DFT results

1. Mg₂AgO₆Br in R3: SevenNet-l3i5 (machine-learned potential) C44 43.52 GPa, polycrystalline Poisson's ratio ν (Hill average) 0.333, longitudinal acoustic velocity (polycrystalline average) 6.132 km s⁻¹, transverse elastic wave velocity in the polycrystal 3.069 km s⁻¹, Debye temperature from elastic constants 457.2 K
2. CuIn₃P₂Te₂ in P4̄m2: DFT (LDA) C44 34.53 GPa, polycrystalline Poisson's ratio ν (Hill average) 0.319, longitudinal acoustic velocity (polycrystalline average) 4.197 km s⁻¹, transverse elastic wave velocity in the polycrystal 2.163 km s⁻¹, Debye temperature from elastic constants 240.4 K
3. HfTi2SiC4 in P3m1: PET-OMAD-S (machine-learned potential) C44 34.30 GPa, polycrystalline Poisson's ratio ν (Hill average) 0.381, longitudinal acoustic velocity (polycrystalline average) 6.194 km s⁻¹, transverse elastic wave velocity in the polycrystal 2.717 km s⁻¹, Debye temperature from elastic constants 389.7 K
4. Co₇Al in Fm3̄m: DFT (PBEsol) C44 139.9 GPa, largest on-site spin moment 1.498 Bohr magnetons, polycrystalline Poisson's ratio ν (Hill average) 0.321
5. ZnGeO3 in R32: SevenNet-l3i5 (machine-learned potential) C44 58.64 GPa, polycrystalline Poisson's ratio ν (Hill average) 0.351, longitudinal acoustic velocity (polycrystalline average) 6.565 km s⁻¹, transverse elastic wave velocity in the polycrystal 3.147 km s⁻¹, Debye temperature from elastic constants 485.1 K
6. ilmenite-type calcium tin oxide: rigid-ion Morse (force field) C44 64.32 GPa, polycrystalline Poisson's ratio ν (Hill average) 0.297, longitudinal acoustic velocity (polycrystalline average) 6.593 km s⁻¹, transverse elastic wave velocity in the polycrystal 3.541 km s⁻¹, Debye temperature from elastic constants 496.0 K [expt.: CaSnO3 (orthorhombic, Pnma): longitudinal speed of sound 6.97 km/s (polycrystal); CaSnO3 (perovskite structure, Pnma): transverse speed of sound 3.87 km/s (polycrystal)]
7. MoPt₅Cu₄ in P4/mmm: PET-OMat-S (machine-learned potential) C44 94.17 GPa, polycrystalline Poisson's ratio ν (Hill average) 0.338, longitudinal acoustic velocity (polycrystalline average) 4.310 km s⁻¹, transverse elastic wave velocity in the polycrystal 2.134 km s⁻¹, Debye temperature from elastic constants 295.1 K
8. VMo₅Sn₂ in P4̄m2: MACE-MPA-0 (machine-learned potential) C44 88.14 GPa, polycrystalline Poisson's ratio ν (Hill average) 0.303, longitudinal acoustic velocity (polycrystalline average) 6.210 km s⁻¹, transverse elastic wave velocity in the polycrystal 3.301 km s⁻¹, Debye temperature from elastic constants 431.6 K
9. Y₈Pd in P6̄2m: SevenNet-l3i5 (machine-learned potential) C44 12.64 GPa, polycrystalline Poisson's ratio ν (Hill average) 0.372, longitudinal acoustic velocity (polycrystalline average) 3.511 km s⁻¹, transverse elastic wave velocity in the polycrystal 1.583 km s⁻¹, Debye temperature from elastic constants 170.2 K
10. NiAgGa₄ in P4/mmm: SevenNet-l3i5 (machine-learned potential) (remark: doubtful: it relaxed to a cell whose proportions differ from the given one's by over 8%) C44 16.34 GPa, polycrystalline Poisson's ratio ν (Hill average) 0.394, longitudinal acoustic velocity (polycrystalline average) 3.645 km s⁻¹, transverse elastic wave velocity in the polycrystal 1.527 km s⁻¹, Debye temperature from elastic constants 197.4 K
11. Mn₂Ru₃Zn in P3̄m1: PET-OMat-S (machine-learned potential) C44 75.70 GPa, polycrystalline Poisson's ratio ν (Hill average) 0.306, longitudinal acoustic velocity (polycrystalline average) 5.598 km s⁻¹, transverse elastic wave velocity in the polycrystal 2.960 km s⁻¹, Debye temperature from elastic constants 415.3 K
12. In₃GaSe₃S in R3m: SevenNet-l3i5+D3(BJ) (machine-learned potential) C44 7.18 GPa, polycrystalline Poisson's ratio ν (Hill average) 0.323
13. Na₂PdBr₆ in R3̄, fixed Na₂PdCl₆ cell: PET-MAD-S 1.6+D3(BJ) (machine-learned potential) C44 24.96 GPa, polycrystalline Poisson's ratio ν (Hill average) 0.358
14. Cd₅ZnS₅Te in P3m1: DFT (PBEsol) C44 13.76 GPa, polycrystalline Poisson's ratio ν (Hill average) 0.372, longitudinal acoustic velocity (polycrystalline average) 3.980 km s⁻¹, transverse elastic wave velocity in the polycrystal 1.799 km s⁻¹, Debye temperature from elastic constants 205.8 K
15. ScNi2Cd in Fm-3m: DFT (r2SCAN) C44 69.02 GPa, polycrystalline Poisson's ratio ν (Hill average) 0.372
16. LiNbPtZn in F4̄3m: DFT (LDA) C44 128.7 GPa, polycrystalline Poisson's ratio ν (Hill average) 0.305, longitudinal acoustic velocity (polycrystalline average) 5.103 km s⁻¹, transverse elastic wave velocity in the polycrystal 2.701 km s⁻¹, Debye temperature from elastic constants 374.0 K
17. BeMg₇S₆Se₂ in P3m1: PET-MAD-S 1.6 (machine-learned potential) C44 16.21 GPa, polycrystalline Poisson's ratio ν (Hill average) 0.353, longitudinal acoustic velocity (polycrystalline average) 5.800 km s⁻¹, transverse elastic wave velocity in the polycrystal 2.767 km s⁻¹, Debye temperature from elastic constants 328.1 K
18. ScZrBi in P4/nmm: PET-OMat-S (machine-learned potential) C44 18.33 GPa, polycrystalline Poisson's ratio ν (Hill average) 0.407
19. La₂OSeF₂ in R3̄m: SevenNet-0 (machine-learned potential) C44 32.28 GPa, polycrystalline Poisson's ratio ν (Hill average) 0.311, longitudinal acoustic velocity (polycrystalline average) 4.566 km s⁻¹, transverse elastic wave velocity in the polycrystal 2.392 km s⁻¹, Debye temperature from elastic constants 299.7 K
20. Li₂NbVS₄ in P6̄m2: SevenNet-0 (machine-learned potential) C44 23.12 GPa, polycrystalline Poisson's ratio ν (Hill average) 0.300, longitudinal acoustic velocity (polycrystalline average) 5.343 km s⁻¹, transverse elastic wave velocity in the polycrystal 2.855 km s⁻¹, Debye temperature from elastic constants 382.5 K
21. Ti₂Au₂AlGa in P4̄m2: PET-OMat-S (machine-learned potential) C44 66.96 GPa, polycrystalline Poisson's ratio ν (Hill average) 0.298, longitudinal acoustic velocity (polycrystalline average) 4.647 km s⁻¹, transverse elastic wave velocity in the polycrystal 2.494 km s⁻¹, Debye temperature from elastic constants 311.2 K
22. ScTl3C3 in P63/mmc: PET-OMat-S (machine-learned potential) C44 27.43 GPa, polycrystalline Poisson's ratio ν (Hill average) 0.307, longitudinal acoustic velocity (polycrystalline average) 3.741 km s⁻¹, transverse elastic wave velocity in the polycrystal 1.972 km s⁻¹, Debye temperature from elastic constants 253.2 K
23. Pt₂Cu₄Al₉ in P3̄m1: EAM (force field) (remark: doubtful: it relaxed to a cell whose proportions differ from the given one's by over 8%) C44 18.09 GPa, polycrystalline Poisson's ratio ν (Hill average) 0.456, longitudinal acoustic velocity (polycrystalline average) 3.964 km s⁻¹, transverse elastic wave velocity in the polycrystal 1.124 km s⁻¹, Debye temperature from elastic constants 151.8 K
24. LaSH in P6̄m2: PET-OMAD-S (machine-learned potential) C44 20.80 GPa, polycrystalline Poisson's ratio ν (Hill average) 0.310, longitudinal acoustic velocity (polycrystalline average) 4.338 km s⁻¹, transverse elastic wave velocity in the polycrystal 2.275 km s⁻¹, Debye temperature from elastic constants 290.3 K